First-principles data

compound, space group, case, method, result
MnWN2, "Pbcm, orthorhombic", -, r²SCAN, noncollinear stabilization energy relative to the most stable collinear configuration 0.0 meV per magnetic atom; energy gain of noncollinear order at fixed geometry 0.0 meV per magnetic atom; stabilisation energy of non-coplanar magnetic order with respect to the lowest-energy planar or collinear order 0.0 meV per magnetic atom; energy gain of the lowest magnetic state found (collinear or noncollinear) over the trial's own order 0.0 meV per magnetic atom; m_net per magnetic atom (spins free to rotate) 0.00 μ_B; magnetisation μ₀M with spins free to rotate 0.00 T
TlS, R-3m, (10-14) surface, r²SCAN, surface energy per unit area 0.2 J m⁻²